Calculated properties

At the TASK level, O_i point defect near the interface of a-La2O3 on a-SiO2 (1.8 Å into the amorphous La2O3 from interface 1, bonded to 4 La at charge +2, bonded to 4 La at charge -2) (remark: one site in one model; a metastable level in HSE06; the defect moves or rebonds away from this site; not converged with the cell's size; the same calculation in HSE06 missed its lab check) shows a thermodynamic transition level ε(+1/0) relative to the valence band maximum of amorphous La2O3 of 0.19 eV.